Computed values

| Formula | Case | Functional | Remark | Result |
|---|---|---|---|---|
| interstitial oxygen in an m-HfO2(001) stack contacted on both sides by TiN(111) electrodes | 1.3 Å from the electrode's outer plane at interface 2, 6.3×10¹³ per cm² | LAK | one site in one model; not checked against measurements | defect formation energy for electrons exchanged with the electrode Fermi level, with respect to O2 molecules -5.56 eV |
| Si on the Al site of an amorphous Al2O3 film stacked between Mo(110) electrodes | 3.1 Å from the electrode's outer plane at interface 1, in the amorphous Al2O3, at a site bonded to 4 O, 8.9×10¹³ per cm² | HSE | one site in one model; a hybrid's energy for a metal is a doubtful reference; not checked against measurements | formation energy at the electrode's Fermi level (against Si and fcc Al) 1.41 eV |
| substitutional C at the O site in orthorhombic Hf0.5Zr0.5O2 between TiN(111) electrodes with an excess of 5.6 O per nm² | 1.4 Å from the electrode's outer plane at interface 1, at a site bonded to 2 Hf + 3 Ti, 6.3×10¹³ per cm² | GGA-PBEsol | one site in one model; not checked against measurements | defect formation energy (DFE) at the electrode's EF, w.r.t. C(graphite) and molecular O2 3.69 eV |
| F on N's site in a stack of monoclinic ZrO2(010) between TiN(001) electrodes with 5.5 more O per nm² | in the electrode's outer plane at interface 1, at a site bonded to 5 Ti, 9.2×10¹³ per cm² | LAK | one site in one model; not checked against measurements | formation energy with the electron reservoir at the electrode Fermi level and F2 and N2 molecules as the atomic reservoirs -2.36 eV |